Simulation summary

Calculations on orthorhombic Dy3 Se2 Sn1 (Immm, orthorhombic) with r2SCAN+rVV10 yield a formation energy of -1.71 eV/atom.

With r²SCAN, we obtain for tetragonal Ge1 Si2 Ta5 (I4/mcm, tetragonal) a formation energy of -0.61 eV/atom.

Calculations on tetragonal Ba1 Mg4 Pb2 (P4$_{2}$/mnm, tetragonal) (no spin) with r²SCAN yield a formation energy of -0.34 eV/atom.

With r²SCAN, we obtain for Ca3YZn4 (P4/mmm) a formation energy of -0.27 eV/atom.

Calculations on hexagonal Pt3 Sc5 (P6$_{3}$/mcm, hexagonal) with r²SCAN yield a formation energy of -1.09 eV/atom.

With r2SCAN+rVV10, we obtain for tetragonal In1 Li1 Mg2 Te4 (I$\bar{4}$2m, tetragonal) a formation energy of -0.88 eV/atom.

With r²SCAN, we obtain for NaCl-type ScSe a formation energy of -1.80 eV/atom.

With r²SCAN, we obtain for tetragonal Al2 Ba1 In2 (I4/mmm, tetragonal) a formation energy of -0.36 eV/atom.

Calculations on Li3Ba2AgBi4 (P-4m2) with r2SCAN+rVV10 yield a formation energy of -0.75 eV/atom.

Calculations on orthorhombic Ca1 Nb2 O4 (Pbcm, orthorhombic) with r2SCANh yield a formation energy of -2.94 eV/atom.

Calculations on cubic ordered PdIn$_{0.5}$Al$_{0.5}$ (Fm$\bar{3}$m, cubic) with r²SCAN yield a formation energy of -0.67 eV/atom.

Calculations on perovskite YScO$_{3}$ with r2SCAN+rVV10 yield a formation energy of -3.92 eV/atom.

Calculations on rhombohedral B3 O9 Sc1 Sr3 (R$\bar{3}$, rhombohedral) with r²SCAN yield a formation energy of -3.18 eV/atom.

With LDA, we obtain for SrCo2Ge2 (I4/mmm) a formation energy of -0.52 eV/atom.

With r²SCAN, we obtain for Sc2InO (Cmcm) a formation energy of -1.89 eV/atom.

With HSE06, we obtain for rhombohedral Ga2 Nd2 Se1 (R$\bar{3}$m, rhombohedral) a formation energy of -1.38 eV/atom.

With r²SCAN, we obtain for hexagonal Ag1 As1 Sr1 (P6$_{3}$/mmc, hexagonal) a formation energy of -0.92 eV/atom.

With r²SCAN, we obtain for cubic Pt1 Ti1 Zn2 (F$\bar{4}$3m, cubic) a formation energy of -0.60 eV/atom.

Calculations on orthorhombic La1 Pd1 Sn3 (Cmmm, orthorhombic) with r²SCAN yield a formation energy of -0.70 eV/atom.

Calculations on Mn$_{2}$SiS$_{4}$ olivine with r²SCAN yield a formation energy of -0.97 eV/atom.

With r²SCAN, we obtain for hexagonal Sc1 Sn1 Th1 (P6$_{3}$/mmc, hexagonal) a formation energy of -0.59 eV/atom.

With r²SCAN, we obtain for zinc-blende MgTe a formation energy of -1.06 eV/atom. Experiment gives MgTe (wurtzite, P63mc) a formation enthalpy of -209.2 kJ/mol (298 K).

With HSE06, we obtain for cubic Cd1 I8 Na6 (Fm$\bar{3}$m, cubic) a formation energy of -1.27 eV/atom.

Calculations on CaLaMnSbO6 (Pc) with r2SCAN+U yield a formation energy of -2.74 eV/atom.

Calculations on monoclinic Cu2 In2 S1 Se3 (C2, monoclinic) with r²SCAN yield a formation energy of -0.58 eV/atom.

Calculations on K2PdF4 (C2/m) with rev-vdW-DF2 yield a formation energy of -2.27 eV/atom.

Calculations on monoclinic Rh1 Sc5 (C2/m, monoclinic) with PBEsol yield a formation energy of -0.31 eV/atom.

With r²SCAN, we obtain for AlB2-type CrB$_{2}$ a formation energy of -0.35 eV/atom. Experiment gives it a formation enthalpy of -31 kcal/mol, or -0.448 eV/atom (C32, hexagonal).

Calculations on hexagonal Ge1 Re2 V3 (P6$_{3}$/mmc, hexagonal) with r²SCAN yield a formation energy of -0.15 eV/atom.

With r²SCAN, we obtain for YNiC (P42/mmc) a formation energy of -0.47 eV/atom.

Calculations on monoclinic Ca1 Co1 La2 O6 (P2$_{1}$/c, monoclinic) with r2SCAN+U yield a formation energy of -2.87 eV/atom.

Calculations on Al7BN8 (Cm) with HSE06 yield a formation energy of -1.35 eV/atom.